Calculations on the elementary step CH3NC(CH3)NCH2* + * → CH3NC(CH3)NCH* + H* on Ru(0001) with rev-vdW-DF2 yield a d_TS(C-H), breaking bond of 1.53 angstrom, a magnitude of the TS imaginary frequency with the slab atoms held fixed of 807 cm^-1, a transition-state net Bader charge of the adsorbate of -0.55 e and an E_ZPE(TS) − E_ZPE(IS) of -0.14 eV.
Calculations on the elementary step CH2C* + * → CHC* + H* on Mo(321) with rev-vdW-DF2 yield a d_TS(C-H), breaking bond of 1.43 angstrom, a magnitude of the TS imaginary frequency with the slab atoms held fixed of 761 cm^-1, a transition-state net Bader charge of the adsorbate of -1.42 e and an E_ZPE(TS) − E_ZPE(IS) of -0.13 eV.